{"formula": "MgNi4Sb", "sg": "F-43m", "case": "Ag_Mg defect, 1 out of 4", "xc": "LDA", "density of electronic states g(E) within roughly 0.4 eV on either side of the Fermi level [states/eV per atom]": 1.028}
{"formula": "K3N", "sg": "P6_3/mcm", "case": "O_N defect, 1 out of 6", "xc": "r²SCAN", "density of electronic states g(E) within roughly 0.4 eV on either side of the Fermi level [states/eV per atom]": 0.787}
{"formula": "CrB-type MnB", "case": "Lu_Mn defect, 8.33% Lu substitution", "xc": "r²SCAN", "density of electronic states g(E) within roughly 0.4 eV on either side of the Fermi level [states/eV per atom]": 0.383, "spin polarisation near the Fermi level [%]": 1.40, "net spin magnetic moment per cell [μB]": 23.3, "largest single-site spin moment (m_max) [μB]": 2.354}
{"formula": "Sr6Y3CdAg5", "sg": "Pmc2_1", "case": "middle pair", "xc": "HSE", "density of electronic states g(E) within roughly 0.4 eV on either side of the Fermi level [states/eV per atom]": 0.718}